Computed values

| Crystal | Symmetry | Method | Resistivity ρ$_{a}$ at T = 300 K [μΩ cm] | 300 K resistivity in the b direction [μΩ cm] | ρ$_{c}$(300 K) [μΩ cm] |
|---|---|---|---|---|---|
| BNNb$_{2}$ | Cmcm | r2SCAN meta-GGA | 16 | 40 | 26 |